We ran GGA-PBEsol on Co3Ag2Cu3 in P3m1 and found that its S-wave velocity of the polycrystalline material is 2.463 km/s and its elastic-constant Debye temperature TD is 355.1 K.
We ran PET-MAD-S 1.6 (machine-learned potential) on Sn3Si6C in Cm and found that its S-wave velocity of the polycrystalline material is 3.395 km/s and its elastic-constant Debye temperature TD is 401.4 K.
We ran GGA-PBEsol on ZnThN2 in Pmmn and found that its S-wave velocity of the polycrystalline material is 2.305 km/s and its elastic-constant Debye temperature TD is 310.5 K.
When BaCaY4O8 in F-43m is calculated with MACE-MPA-0 (machine-learned potential), the S-wave velocity of the polycrystalline material is 2.908 km/s and the elastic-constant Debye temperature TD is 376.8 K.
When HfPd2Te6 in R-3 is calculated with GGA-PBEsol, the S-wave velocity of the polycrystalline material is 1.154 km/s and the elastic-constant Debye temperature TD is 130.9 K.
When InGa4As2N2Sb in Cm is calculated with PET-OMAD-S (machine-learned potential), the S-wave velocity of the polycrystalline material is 2.599 km/s and the elastic-constant Debye temperature TD is 321.8 K.
We ran MACE-MPA-0 (machine-learned potential) on Zr3Cu2AuGa3Sn3 in P-1 and found that its S-wave velocity of the polycrystalline material is 2.241 km/s and its elastic-constant Debye temperature TD is 281.6 K.
We ran PET-OMat-S+D3(BJ) (machine-learned potential) on Au3NbSeS2Te in Cm and found that its S-wave velocity of the polycrystalline material is 1.582 km/s and its elastic-constant Debye temperature TD is 176.0 K.
When Y4Sc2WO12 in P1 is calculated with PET-MAD-S 1.6 (machine-learned potential), the S-wave velocity of the polycrystalline material is 3.532 km/s and the elastic-constant Debye temperature TD is 501.8 K.
When Au2ZnSiS2Se2 in C2 is calculated with GGA-PBEsol, the S-wave velocity of the polycrystalline material is 1.668 km/s and the elastic-constant Debye temperature TD is 200.2 K.
When NbVCN in P-6m2 is calculated with GGA-PBEsol, the S-wave velocity of the polycrystalline material is 5.229 km/s and the elastic-constant Debye temperature TD is 802.0 K.
When HfTiTa8Mo2 in P-1 is calculated with PET-MAD-S 1.6 (machine-learned potential), the S-wave velocity of the polycrystalline material is 1.913 km/s and the elastic-constant Debye temperature TD is 244.3 K.
We ran PET-MAD-S 1.6 (machine-learned potential) on Fr2Rb2Cu3AgTe4 in Cm and found that its S-wave velocity of the polycrystalline material is 1.639 km/s and its elastic-constant Debye temperature TD is 167.6 K.
When ordered GeTe0.5Se0.5 in Pm is calculated with GGA-PBEsol, the S-wave velocity of the polycrystalline material is 2.219 km/s and the elastic-constant Debye temperature TD is 251.8 K.
When BaIn2S2Se2 in Cccm is calculated with GGA-PBEsol, the S-wave velocity of the polycrystalline material is 1.858 km/s and the elastic-constant Debye temperature TD is 200.3 K.
When CsKPdBr4 in I-4m2 is calculated with AM05, the S-wave velocity of the polycrystalline material is 1.094 km/s and the elastic-constant Debye temperature TD is 105.7 K.
We ran GGA-PBEsol on Gd3NiAg2 in P4/mmm and found that its S-wave velocity of the polycrystalline material is 1.589 km/s and its elastic-constant Debye temperature TD is 190.2 K.
We ran SevenNet-0 (machine-learned potential) on Mn4Fe2Si5Ge in Imm2 and found that its S-wave velocity of the polycrystalline material is 2.993 km/s and its elastic-constant Debye temperature TD is 418.4 K.
When Li3Bi in Immm is calculated with GGA-PBEsol, the S-wave velocity of the polycrystalline material is 2.121 km/s and the elastic-constant Debye temperature TD is 264.1 K.
We ran PBEsol0 on Zn2HfSnO6 in R3 and found that its S-wave velocity of the polycrystalline material is 2.595 km/s and its elastic-constant Debye temperature TD is 389.3 K.
We ran MACE-MPA-0 (machine-learned potential) on NaLi2Zr3Rh3Sn3 in Imm2 and found that its S-wave velocity of the polycrystalline material is 2.730 km/s and its elastic-constant Debye temperature TD is 351.4 K.
When HfTi3Zr4N2 in Fmmm is calculated with PET-MAD-S 1.6 (machine-learned potential), the S-wave velocity of the polycrystalline material is 2.989 km/s and the elastic-constant Debye temperature TD is 387.6 K.
When LiInF4 in Cmmm is calculated with GGA-PBEsol, the S-wave velocity of the polycrystalline material is 2.477 km/s and the elastic-constant Debye temperature TD is 358.1 K.
When Al3AsSb2 in P3m1 is calculated with r²SCAN, the S-wave velocity of the polycrystalline material is 2.952 km/s and the elastic-constant Debye temperature TD is 324.4 K.